Computed values

[r2SCAN meta-GGA] NiIr (I41/amd): magnetic moment per atom = 0.00 μB/atom
[r²SCAN+U] Na2FeAlSi4O12 (C2): magnetic moment per atom = 0.00 μB/atom
[r²SCAN+rVV10] orthorhombic rubidium lanthanum manganese sulfide (RbLaMnS3) (Cmcm, no. 63): magnetic moment per atom = 0.00 μB/atom
[r2SCAN meta-GGA] Mn5S8 (C2/m): magnetic moment per atom = 0.69 μB/atom
[r²SCAN+U+rVV10] tetragonal Rb2MnHCl6 (I4/mmm, no. 139): magnetic moment per atom = 0.00 μB/atom
[r2SCAN meta-GGA] cubic francium sodium cadmium fluoride (Fr4NaCd3F12) (Im-3m, no. 229): magnetic moment per atom = 0.05 μB/atom
[r2SCAN meta-GGA] orthorhombic lithium nickel nitride (LiNiN) (Pmc2_1, no. 26): magnetic moment per atom = 0.00 μB/atom
[r2SCAN meta-GGA] monoclinic chromium vanadium selenide (Cr2V4Se9) (C2/c, no. 15): magnetic moment per atom = 0.93 μB/atom
[r²SCAN+rVV10] PuGeI6 (C2/m): magnetic moment per atom = 0.00 μB/atom
[r2SCAN meta-GGA] Mn8Co (I4/mmm): magnetic moment per atom = 0.00 μB/atom
[r2SCAN meta-GGA] orthorhombic Ce-Pt-Ga compound CePtGa (Pnma, no. 62): magnetic moment per atom = 0.35 μB/atom
[r2SCAN meta-GGA] monoclinic titanium cobalt palladium arsenide (Ti3Co2Pd2As4) (Pm, no. 6): magnetic moment per atom = 0.13 μB/atom